With r²SCAN+rVV10, we obtain for C6H6CoNO3P (space group P-1) an electrons per atom (filled shells, C 2p) of 2.7, a band centre from the valence band top (filled shells, C 2p) of -5.83 eV, an electrons per atom (filled shells, P 3p) of 1.2, a band centre from the valence band top (filled shells, P 3p) of -6.55 eV, an electrons per atom (filled shells, O 2p) of 5.1 and a band centre from the valence band top (filled shells, O 2p) of -4.40 eV.
Calculations on GaSnBi2 (space group P4/mmm) with r²SCAN+rVV10 yield an electrons per atom (filled shells, Ga 4s) of 1.7, a band centre from the Fermi level (filled shells, Ga 4s) of -4.88 eV, an electrons per atom (filled shells, Ga 4p) of 1.5, an electrons per atom (filled shells, Sn 5s) of 1.7, a band centre from the Fermi level (filled shells, Sn 5s) of -6.52 eV and an electrons per atom (filled shells, Sn 5p) of 2.2.